crystal & space group & theory & bulk modulus B [GPa] \\
\hline
CoGeTe & Pbca, #61 & r2SCAN & 111 \\